First-principles data

C₅H₈O₃ (C2/c)
functional: TASK
mean electron effective mass: 3.45 electron masses

O₆PbSrTe (P312)
functional: r2SCAN
mean electron effective mass: 0.44 electron masses